Calculated properties

r²SCAN ΔSCF on r²SCAN+rVV10 geometries run on OH-terminated amorphous HfO2 (6.7 OH nm⁻²), C atom (in a molecule with no bond to the surface; bonded to H, C and S; one of 2 alike) of intact adsorbed thiophene, adsorption density 0.84 nm⁻² (remark: its lab check passed, but had no case like this; one small patch, and a learned potential made the glass) finished: EB(C 1s) (adsorbate-free surface E_vac = 0, calibrated to one experimental line) = 289.63 eV
HSE06 ΔSCF on r²SCAN+rVV10 geometries run on clean β-Si3N4(10-10) surface, C atom (bonded to 3 H and C) of intact adsorbed EtOH, adsorption density 0.76 nm⁻² (remark: its lab check passed, but had no case like this; a bond of the surface opens) finished: EB(C 1s) (adsorbate-free surface E_vac = 0, calibrated to one experimental line) = 291.31 eV